{"formula": "Ge2BiSbSe5", "sg": "No. 8", "case": "neutral bismuth antisite on the germanium site (site 1 of 2), supercell of 36 atoms", "xc": "r²SCAN", "calculated maximum gap around the Fermi energy [eV]": 0.272, "calculated electronic gap between occupied and empty levels [eV]": 0.000}
{"formula": "Ca2LaAlN", "sg": "No. 123", "case": "neutral calcium antisite on the lanthanum site, supercell of 30 atoms", "xc": "HSEsol+SOC", "density of electronic states g(E) within roughly 0.4 eV on either side of the Fermi level [states/eV per atom]": 0.568}
{"formula": "BeZn3SeTe3", "sg": "No. 8", "case": "(010) surface, 4.1 Å thick film", "xc": "r²SCAN", "calculated electronic band gap [eV]": 3.34}
{"formula": "Ni2GaP", "sg": "No. 14", "case": "(010) surface, 8.4 Å thick film", "xc": "PBEsol", "surface energy σ [J/m^2]": 1.53}